Computed values

| crystal | method | Re-N distance to the leaving ligand in the reactant [Å] | total Wiberg-Mayer bond order to the leaving ligand | relaxed force constant of the bond that breaks [N/m] | Bader charge on the leaving ligand in the reactant [e] | electronic dissociation energy to unrelaxed fragments [kJ/mol] |
|---|---|---|---|---|---|---|
| gas-phase reaction ReCp(CO)2(NH3) → ReCp(CO)2 + NH3 | PBE0-D3(BJ) | 2.204 | 0.43 | 160 | 0.14 | 178 |